Computed values

LaFeN2 (P3121) by rSCAN → net magnetization 0.70 μ_B/atom